Simulation summary

According to r²SCAN, CuScSnS3 in Pnma, orthorhombic has a number of electrons in occupied 3p states per S atom of 4.8 and a mean energy of the filled sulfur 3p states measured from the valence band edge of -3.44 eV.
According to r²SCAN, ThMgSn in I4/mmm, tetragonal has an unscreened Drude ħω_p of 3.37 eV, a smallest principal value of unscreened ħω_p of 2.23 eV, a lowest plasmon energy of 13.62 eV, a fraction of incident sunlight absorbed by an opaque specimen of 47 %, a visible light transmittance of a 10 nm film of 22 % and a spectral width of the hyperbolic regime of 0.00 eV.
At the HSE06 level, KRhHF6 in P1 shows a largest sphere-integrated Rh moment magnitude of 0.58 Bohr magnetons.
At the r²SCAN level, V2Pd3 in I4/mmm, tetragonal shows a minimum V–Pd interatomic distance of 2.67 Å.
At the r²SCAN level, PtCu2Au in Fm-3m, cubic shows a mean Bader charge on platinum atoms of -0.48 e, a mean Bader charge on copper atoms of 0.39 e and a mean Bader charge on gold atoms of -0.30 e.
At the r²SCAN level, Cm2O3 in P-3m1 shows an average electron effective mass of 0.58 mₑ.
At the r²SCAN level, CrRh6Cu in P4/mmm, tetragonal shows a maximum ρλ over the transport axes of 11.5 ×10⁻¹⁶ Ω m².
According to r²SCAN, Ti3NbAl3 in P63/m, hexagonal has a mean Bader charge on titanium atoms of 0.63 e, a mean Bader charge on niobium atoms of -0.49 e and a mean Bader charge on aluminum atoms of -0.46 e.
According to r2SCAN+rVV10, Cr2IrTe6 in C2/m, monoclinic has a minimum Ir–Te interatomic distance of 2.66 Å and a minimum Cr–Te interatomic distance of 2.70 Å.
At the r²SCAN level, LaIrSb in Pnma, orthorhombic shows an absorptive part ε_2 of the interband dielectric function averaged from 800 to 2500 nm of 23.
According to r2SCAN with spin–orbit coupling, NaMoO2(PO4) in P21/c has a magnitude of the valence-band spin splitting of 0.00 meV, a spin-splitting parameter α of the valence band of 0.00 eV Å, a spin splitting Δ_CB of 0.00 meV and a k-linear conduction-band spin-splitting coefficient of 0.00 eV Å.
According to r²SCAN, Ca2ScNpN4 in P2/m, monoclinic has a μ_0M_s of 0.21 T.
At the r²SCAN level, EuCu2Sb2 in P4/nmm, tetragonal shows a number of electrons in occupied 5d states per Eu atom of 1.7, a number of electrons in occupied 4f states per Eu atom of 6.9, a barycentre of the filled part of the Eu 4f band referenced to the Fermi energy of -0.40 eV, a number of electrons in occupied 3d states per Cu atom of 9.8, a barycentre of the filled part of the Cu 3d band referenced to the Fermi energy of -3.34 eV and a number of electrons in occupied 5s states per Sb atom of 1.6.
At the r²SCAN level, ordered In0.6Ga0.4 in P4/mbm, tetragonal shows an In 5s PDOS at E_F (states/eV/In atom) of 0.13, an In 5p PDOS at E_F (states/eV/In atom) of 0.28, a Ga 4s PDOS at E_F (states/eV/Ga atom) of 0.10 and a Ga 4p PDOS at E_F (states/eV/Ga atom) of 0.30.
According to r²SCAN, MgZrCuAg in F-43m, cubic has a volume-normalized absorption cross section of a small nanosphere in water (400–700 nm) of 23 μm²/μm³ and a volume-normalized absorption cross section of a small nanosphere in water (700–1350 nm) of 6.9 μm²/μm³.
At the r²SCAN level, ZrW6Mo in P4/mmm, tetragonal shows a density of states at the Fermi level of 0.41 per eV per atom.